r²SCAN + T-matrix and Boltzmann transport predicts that the B_i defect in C (#227) (uncharged, spin moment 1 μB per defect, 1e20 defects per cm³, 300 K, single-mode relaxation time approximation) (remark: this method missed its lab check; leaves out scattering by the defect's spin or reorientation) has a phonon frequency (below which 50% of the heat is carried) of 5.4 THz and a phonon mean free path (below which 50% of the heat is carried) of 1800 nm.
r²SCAN + T-matrix and Boltzmann transport predicts that the H_i defect in zinc-blende BP (BTE-RTA, T = 300 K, q = +1, n_def = 1e20 cm⁻³, carrier-phonon scattering not included) (remark: this method missed its lab check on dopants that give free carriers; rough, as an atom is too loosely held to be harmonic; its structure depends on the supercell's size) has a phonon frequency (below which 50% of the heat is carried) of 4.1 THz and a phonon mean free path (below which 50% of the heat is carried) of 360 nm.
HSE06 (partly with r²SCAN force constants) + T-matrix and Boltzmann transport predicts that the N_As defect in GaAs (charge state 0, defect concentration 1×10²⁰ cm⁻³, T = 300 K, within the RTA) (remark: the same calculation in r2SCAN missed its lab check) has a phonon frequency (below which 50% of the heat is carried) of 1.5 THz and a phonon mean free path (below which 50% of the heat is carried) of 310 nm.
PBEsol (partly with r²SCAN force constants) + T-matrix and Boltzmann transport predicts that the Zn_C defect in 4H-SiC (#186) (polytype 4H, site C(h), charge state 0, 2 unpaired e⁻, defect conc. 1E20/cm³, temp. 300 K, relaxation-time approx.) (remark: the same calculation in r2SCAN missed its lab check; leaves out scattering by the defect's spin or reorientation; may not be converged in the phonon mesh; from a small supercell, whose images affect the defect strongly; sensitive to a small gap between the defect's levels) has a phonon frequency (below which 50% of the heat is carried) of 2.0 THz and a phonon mean free path (below which 50% of the heat is carried) of 980 nm.
r²SCAN + T-matrix and Boltzmann transport predicts that the S_O defect in bixbyite In2O3 (charge state 0, defect concentration 1×10²⁰ cm⁻³, T = 300 K, within the RTA) (remark: this method missed its lab check) has a phonon frequency (below which 50% of the heat is carried) of 1.4 THz and a phonon mean free path (below which 50% of the heat is carried) of 130 nm.
HSE06 (partly with r²SCAN force constants) + T-matrix and Boltzmann transport predicts that the Cl_N defect in BN (#216) (q = +1, S = 1/2, n_def = 1 × 10²⁰ cm⁻³, T = 300 K, RTA solution, no scattering by free electrons or holes) (remark: the same calculation in r2SCAN missed its lab check on dopants that give free carriers; the defect's scattering is probably a little low; leaves out scattering by the defect's spin or reorientation) has a phonon frequency (below which 50% of the heat is carried) of 6.3 THz and a phonon mean free path (below which 50% of the heat is carried) of 620 nm.
r²SCAN + T-matrix and Boltzmann transport predicts that Sb on In's site in zinc-blende InP (F-43m) (charge +1, 1 unpaired electron, no free-carrier scattering, 1e20 defects/cm³, 300 K, relaxation-time approximation) (remark: this method missed its lab check on dopants that give free carriers; the defect's scattering is probably a little low; leaves out scattering by the defect's spin or reorientation) has a phonon frequency (below which 50% of the heat is carried) of 1.7 THz and a phonon mean free path (below which 50% of the heat is carried) of 160 nm.
PBEsol (partly with r²SCAN force constants) + T-matrix and Boltzmann transport predicts that the S_O defect in MgO (charge state 0, defect concentration 1×10²⁰ cm⁻³, T = 300 K, within the RTA) (remark: the same calculation in r2SCAN missed its lab check) has a phonon frequency (below which 50% of the heat is carried) of 5.4 THz and a phonon mean free path (below which 50% of the heat is carried) of 37 nm.
PBEsol (partly with r²SCAN force constants) + T-matrix and Boltzmann transport predicts that the W_i defect in zinc-blende Ge0.5Si0.5 (ordered crystal model, 1E20/cm3 uncharged defects, 300 K, relaxation-time approx.) (remark: the same calculation in r2SCAN missed its lab check; from a small supercell, whose images affect the defect strongly; the real, disordered material conducts heat much less well; the force constants are rough) has a phonon frequency (below which 50% of the heat is carried) of 1.0 THz and a phonon mean free path (below which 50% of the heat is carried) of 910 nm.
PBEsol (partly with r²SCAN force constants) + T-matrix and Boltzmann transport predicts that Re on Al's site in wurtzite AlN (P63mc) (charge +2, 2 unpaired electrons, no free-carrier scattering, 1e20 defects/cm³, 300 K, relaxation-time approximation) (remark: the same calculation in r2SCAN missed its lab check on dopants that give free carriers; the defect's scattering is probably a little low; leaves out scattering by the defect's spin or reorientation) has a phonon frequency (below which 50% of the heat is carried) of 6.6 THz and a phonon mean free path (below which 50% of the heat is carried) of 42 nm.
HSE06 (partly with r²SCAN force constants) + T-matrix and Boltzmann transport predicts that the Fe_i defect in α-Ga2O3 (#167) (300 K, defect conc. 1E20/cm3, q = +2, 4 unpaired e⁻, relaxation-time approx., excl. free-carrier scattering) (remark: the same calculation in r2SCAN missed its lab check on dopants that give free carriers; the defect's scattering is probably a little low; leaves out scattering by the defect's spin or reorientation) has a phonon frequency (below which 50% of the heat is carried) of 2.3 THz and a phonon mean free path (below which 50% of the heat is carried) of 51 nm.
HSE06 (partly with r²SCAN force constants) + T-matrix and Boltzmann transport predicts that a vacancy on P's site in zinc-blende GaP (F-43m) (charge +3, no free-carrier scattering, 1e20 defects/cm³, 300 K, relaxation-time approximation) (remark: the same calculation in r2SCAN missed its lab check on dopants that give free carriers; the defect's scattering is probably a little low; a lower structure may have been missed; this charge state may not be the stable one) has a phonon frequency (below which 50% of the heat is carried) of 1.2 THz and a phonon mean free path (below which 50% of the heat is carried) of 410 nm.
HSE06 (partly with r²SCAN force constants) + T-matrix and Boltzmann transport predicts that interstitial vanadium in Si (300 K, defect conc. 1E20/cm3, q = +2, 3 unpaired e⁻, relaxation-time approx., excl. free-carrier scattering) (remark: the same calculation in r2SCAN missed its lab check on dopants that give free carriers; leaves out scattering by the defect's spin or reorientation) has a phonon frequency (below which 50% of the heat is carried) of 1.7 THz and a phonon mean free path (below which 50% of the heat is carried) of 1400 nm.
r²SCAN + T-matrix and Boltzmann transport predicts that the P_Al defect in AlAs (BTE-RTA, T = 300 K, q = +2, n_def = 1e20 cm⁻³, carrier-phonon scattering not included) (remark: this method missed its lab check on dopants that give free carriers; the defect's scattering is probably a little low) has a phonon frequency (below which 50% of the heat is carried) of 2.0 THz and a phonon mean free path (below which 50% of the heat is carried) of 370 nm.
PBEsol (partly with r²SCAN force constants) + T-matrix and Boltzmann transport predicts that the nitrogen monovacancy (V_N) in GaN (BTE-RTA, T = 300 K, q = +3, n_def = 1e20 cm⁻³, carrier-phonon scattering not included) (remark: the same calculation in r2SCAN missed its lab check on dopants that give free carriers; the defect's scattering is probably a little low; a lower structure may have been missed; this charge state may not be the stable one) has a phonon frequency (below which 50% of the heat is carried) of 1.9 THz and a phonon mean free path (below which 50% of the heat is carried) of 670 nm.
r²SCAN + T-matrix and Boltzmann transport predicts that Zn on B's site in cubic BAs (F-43m) (charge -1, no free-carrier scattering, 1e20 defects/cm³, 300 K, relaxation-time approximation) (remark: this method missed its lab check on dopants that give free carriers) has a phonon frequency (below which 50% of the heat is carried) of 3.9 THz and a phonon mean free path (below which 50% of the heat is carried) of 210 nm.
r²SCAN + T-matrix and Boltzmann transport predicts that the As_i defect in beta-Si3N4 (q = +2, S = 1/2, n_def = 1 × 10²⁰ cm⁻³, T = 300 K, RTA solution, no scattering by free electrons or holes) (remark: this method missed its lab check on dopants that give free carriers; the defect's scattering is probably a little low; leaves out scattering by the defect's spin or reorientation; this method makes the pure crystal's conductivity far too high; rough, as an atom is too loosely held to be harmonic) has a phonon frequency (below which 50% of the heat is carried) of 4.5 THz and a phonon mean free path (below which 50% of the heat is carried) of 230 nm.
PBEsol (partly with r²SCAN force constants) + T-matrix and Boltzmann transport gives the Mg_i defect in corundum (Al2O3) (BTE-RTA, T = 300 K, q = +2, n_def = 1e20 cm⁻³, carrier-phonon scattering not included) (remark: the same calculation in r2SCAN missed its lab check on dopants that give free carriers; the defect's scattering is probably a little low) a phonon frequency (below which 50% of the heat is carried) of 4.1 THz and a phonon mean free path (below which 50% of the heat is carried) of 62 nm.
PBEsol (partly with r²SCAN force constants) + T-matrix and Boltzmann transport gives the Cr_Ga defect in GaInZnO4 (#160) (300 K, relaxation time approx., ordered approximant, 1e20 defects/cc, each with charge +1 and 2 unpaired e⁻, excl. free-carrier scattering) (remark: the same calculation in r2SCAN missed its lab check on dopants that give free carriers; the defect's scattering is probably a little low; leaves out scattering by the defect's spin or reorientation; the real, disordered material conducts heat much less well) a phonon frequency (below which 50% of the heat is carried) of 1.6 THz and a phonon mean free path (below which 50% of the heat is carried) of 190 nm.
r²SCAN + T-matrix and Boltzmann transport gives the Be_Ge defect in Ge (BTE-RTA, T = 300 K, q = -2, n_def = 1e20 cm⁻³, carrier-phonon scattering not included) (remark: this method missed its lab check on dopants that give free carriers) a phonon frequency (below which 50% of the heat is carried) of 1.3 THz and a phonon mean free path (below which 50% of the heat is carried) of 520 nm.
PBEsol (partly with r²SCAN force constants) + T-matrix and Boltzmann transport predicts that the C_Hf defect in m-HfO2 (neutral, off-site C, vacancy–interstitial-like, defect concentration 1×10²⁰ cm⁻³, 300 K, RTA) (remark: the same calculation in r2SCAN missed its lab check; the host's anharmonic force constants fit less well than usual) has a phonon frequency (below which 50% of the heat is carried) of 2.0 THz and a phonon mean free path (below which 50% of the heat is carried) of 34 nm.
PBEsol (partly with r²SCAN force constants) + T-matrix and Boltzmann transport predicts that the Zn_Cd defect in CdTe (charge state 0, defect concentration 1×10²⁰ cm⁻³, T = 300 K, within the RTA) (remark: the same calculation in r2SCAN missed its lab check; a lower structure may have been missed; this charge state may not be the stable one) has a phonon frequency (below which 50% of the heat is carried) of 0.70 THz and a phonon mean free path (below which 50% of the heat is carried) of 180 nm.
PBEsol (partly with r²SCAN force constants) + T-matrix and Boltzmann transport predicts that the Cu_i defect in zinc-blende AlP (BTE-RTA, T = 300 K, q = +1, n_def = 1e20 cm⁻³, carrier-phonon scattering not included) (remark: the same calculation in r2SCAN missed its lab check on dopants that give free carriers; the defect's scattering is probably a little low) has a phonon frequency (below which 50% of the heat is carried) of 2.2 THz and a phonon mean free path (below which 50% of the heat is carried) of 100 nm.
PBEsol (partly with r²SCAN force constants) + T-matrix and Boltzmann transport gives the Ga_Be defect in bromellite (BeO) (BTE-RTA, T = 300 K, q = +1, n_def = 1e20 cm⁻³, carrier-phonon scattering not included) (remark: the same calculation in r2SCAN missed its lab check on dopants that give free carriers; the defect's scattering is probably a little low) a phonon frequency (below which 50% of the heat is carried) of 10 THz and a phonon mean free path (below which 50% of the heat is carried) of 45 nm.